DFT results

| formula | symmetry | method | energy of formation [eV per atom] |
|---|---|---|---|
| Al16Rh7Zr6 | Fm-3m, no. 225 | r²SCAN | -0.90 |